Compound  Symmetry  Method  Result
Cs2SiSbP  P-1, no. 2  DD-r2SCANH with spin-orbit coupling  calculated energy gap 1.9 eV
CsNaThTe3  Cmcm, no. 63  r2SCAN  magnetic moment 0.0 Bohr magnetons per atom